Calculated properties

PW6B95-D3(BJ) on a saddle from the learned potential OrbMol-v2 gives the homogeneous gas reaction Al(CH3)3 + F → Al(CH2)(CH3)2 + HF (abstraction by F) (remark: not checked against measurements; DFT didn't confirm this saddle) a doublet transition-state energy without ZPE, relative to the free reactants of -179.0 kJ/mol.
DFT-r2SCAN gives Ru interstitial in a-Y2O3 (charge state 0, ground-state site in each structural model, averaged over models) (remark: not checked against measurements; a learned potential made the glass; the glass settled further in some cells) an E_sol vs. bulk Ru of 3.15 eV and a solution energy relative to a free ruthenium atom of -3.13 eV.
HSE06 ΔSCF on r2SCAN geometries predicts that an O atom (of a hydroxyl; neighbours Zn at 2.09 Å (which has 4 O), In at 2.19 Å (5 O), In at 2.28 Å (5 O); H at 1.016 Å; 1.02 Å from the defect) at interstitial H (charge -1; as a hydroxyl; nearest metals Zn at 2.5 Å, In at 2.7 Å, In at 2.9 Å, In at 2.9 Å and In at 3.1 Å) in amorphous In-Zn oxide (In:Zn = 5:1) (remark: a learned potential made the glass; it may ionize in a larger cell; metals trap two of the electrons, and in HSE06 such forms are almost never as stable as charge +1; includes a lasting rearrangement of the glass; without the cell's charged background, about 0.2 eV higher per unit of positive charge) has an O 1s binding energy relative to the average for oxygen in the defect-free film of 0.90 eV.
r2SCAN molecular dynamics predicts that the recoil ejection of SiCl2 from the surface of rearranged form of amorphous SiO2 with OH, then modified (added HCl: 4.1 per nm²) (kick along the outward normal to the group SiCl2 as a whole, which has 2 Si-O bonds to the surface and whose Si lies 2.29 Å below the highest atom, 1.45 nm² cell at 0 K, one trajectory after a recoil of 24.4 eV) (remark: a learned potential made the glass) has a net potential-energy increase ΔE_p after 7.84 fs of 2.25 eV, a net potential-energy increase ΔE_p after 15.82 fs of 4.92 eV, a net potential-energy increase ΔE_p after 25.54 fs of 7.62 eV, a net potential-energy increase ΔE_p after 35.95 fs of 10.57 eV, a net potential-energy increase ΔE_p after 47.95 fs of 12.92 eV and a net potential-energy increase ΔE_p after 61.45 fs of 14.59 eV.
rev-vdW-DF2 on r2SCAN+rVV10 geometries gives Zn adatom on free-standing O-doped 1H-MoSe2 monolayer (one upper-face Se replaced by O) (remark: not checked against measurements) an energy barrier for penetration through the sheet from above, measured from the landing site of 3.92 eV and a permeation barrier through the sheet from the lower side, relative to the adsorption site where the atom lands of 3.76 eV.
rev-vdW-DF2 predicts that monolayer WS2 with an adsorbed Re_5 cluster (minimum-energy configuration found, non-reacted with the surface) (remark: the same calculation in r2SCAN+rVV10 missed its lab check) has an energy per metal atom referenced to the bulk phase of the metal of 3.39 eV and a binding energy per atom relative to free atoms (positive = bound) of 4.69 eV.
DD-PBE0 on HSE06 geometries predicts that Fe on B's site in BN in F-43m (charge -1, spin 2, about D2d symmetry, nucleus: B with 4 N at 1.50 to 1.59 Å, 2.6 Å from the atom with the most spin, mean of 8 alike) has an a_iso(¹¹B) of 0.80 MHz, a b(¹¹B) (A∥ = a + 2b) of 1.26 MHz, an e²qQ/h for ¹¹B of -0.62 MHz and a net unpaired spin inside the atomic Voronoi polyhedron of 0.011 electrons.
PBEsol (partly with r2SCAN force constants) + T-matrix and Boltzmann transport predicts that Sr(Ga) in ZnInGaO4 in R3m (ordered approximant, 1e20 defects/cc, each with charge -1, excl. free-carrier scattering, directional avg.) (remark: the same calculation in r2SCAN missed its lab check on dopants that give free carriers; the defect's scattering is probably a little low; the real, disordered material conducts heat much less well) has a κ_ph at 300 K for a 20 nm phonon-boundary scattering length of 4.49 W m-1 K-1, a κ_ph at 300 K for a 100 nm phonon-boundary scattering length of 7.26 W m-1 K-1 and a κ_ph at 300 K for a 1000 nm phonon-boundary scattering length of 11.9 W m-1 K-1.
DFT-PBEsol predicts that the band of the rock of NH2 bonded to Si (the higher in wavenumber of 2 such; 2 modes per cell) at the reacting site after the step N-H* + MoCl5 → N-MoCl4* + HCl on β-Si3N4(0001) with surface densities of 6.0 nm⁻² for NH2 and 6.0 nm⁻² for NH (computational cell 1.5 nm² in area) (remark: not checked against measurements; other bonds also changed, which the equation doesn't show; the product may have lower forms) has a surface-normal component of the infrared intensity per cell of 9.2 km/mol.
r2SCAN on HSE06 geometries predicts that the (Al(Hf) + F(O)) complex in polar orthorhombic HfO2 in Pca2_1 (charge +1, spin 1/2, on the O site with 3 Hf at a mean 2.10 Å, about C1 symmetry, nucleus: Hf with 7 O at 2.01 to 2.30 Å, 2.3 Å from the atom with the most spin) (remark: a lower, rearranged state exists; the electron may be partly the host's own; the isotropic part lacks core polarization) has an isotropic component of the ¹⁷⁷Hf hyperfine tensor of -8.66 MHz and a dipolar ¹⁷⁷Hf hyperfine coupling constant T (A∥ = a_iso + 2T) of -0.21 MHz.
rev-vdW-DF2 gives an ordered monolayer of the phosphonic acid C8H19O3P (R-PO(OH)2 → RPO3H* + H*, R = octyl, H* on a surface anion) on bare GaN(10-10) (2.43 molecules per nm², 2 per cell) (remark: this kind of calculation missed its lab check; protons moved, so the layer isn't quite the equation's product) a coating thickness t (highest atom of the surface before coating to highest atom of the monolayer, H ignored) of 7.2 angstrom.
ωB97M-V/SMD//B3LYP-D4 predicts that the aqueous cleavage of the Si-C bond of Si(OH)3-CF3 (a cluster model of a low-k film, as made or after a plasma) by HF2⁻ (3 further explicit waters, etchant at 1 mol/L, associative path) (remark: this method missed its lab check) has a G(reactant complex) − G(separated reactants) at 25 °C of 3.4 kJ/mol, a first transition-state free energy with respect to infinitely separated reactants (silicon–fluorine bond formation and hydrogen transfer, 25 °C) of 10.7 kJ/mol, a ΔG(INT) vs. separated reactants (adduct, 25 °C) of -15.2 kJ/mol, a free energy of the second transition state (Si–C bond breaking and hydrogen transfer) relative to the isolated reactants at 25 °C of 51.8 kJ/mol and a Gibbs free energy change from the separated reactants to the product complex at 25 °C of -111.9 kJ/mol.
rev-vdW-DF2 gives the band of the antisymmetric Ru-O stretch of O bonded to C and three Ru (one mode per cell) at the reacting site after the step MeOH → OMe* + H* (MeOH dissociates at a bond to H) on Ru(0001), with a quarter layer of O in hcp hollows (2×2) (1.0 nm² cell) (remark: the product may have lower forms) an average interatomic distance in the bonds that stretch of 2.142 angstrom.
DFT-r2SCAN gives the (Al(Ge) + H(i)) complex in α-quartz GeO2 (charge 0, C1 symmetry, local vibrational mode: the highest of 6, mainly a stretch of O-H) a harmonic frequency of 3440 cm^-1, a wavenumber ν̃ in the harmonic approximation for ²H on the defect's H site of 2506 cm^-1 and an ω_harm (¹⁶O→¹⁸O, one O at 0.98 Å from defect H) of 3429 cm^-1.
DFT-r2SCAN gives a Zn atom (bonded to 4 O; 3.24 Å from the defect) at an O vacancy holding one H (charge -1; as H on metal; the missing O was bonded to 4 Zn; nearest metals Zn at 1.7 Å, Zn at 2.0 Å, Zn at 2.3 Å, Zn at 2.7 Å and Zn at 3.3 Å) in amorphous Ga-Zn oxide (Ga:Zn = 1:2) (remark: such values missed their lab check; a learned potential made the glass; it may ionize in a larger cell; metals trap two of the electrons, and in HSE06 such forms are almost never as stable as charge +1; includes a lasting rearrangement of the glass) a C_Q(⁶⁷Zn) of 28.4 MHz and a quadrupole asymmetry parameter η of 0.70.
DFT-HSE06 gives the (La(Hf) + La(Zr)) complex in ordered Hf0.5Zr0.5O2 in Pc (polar orthorhombic phase, Hf and Zr in alternate (001) planes, charge -1, spin 1/2, about C1 symmetry, nucleus: Zr with 7 O at 2.03 to 2.26 Å, 2.26 Å from the atom with the most spin) (remark: this charge is never the stable one; the defect's images may have set the spin's place; the isotropic part is numerically unsure by about 3 MHz; the isotropic part lacks core polarization) a ⁹¹Zr Fermi contact term A_iso of 4.36 MHz.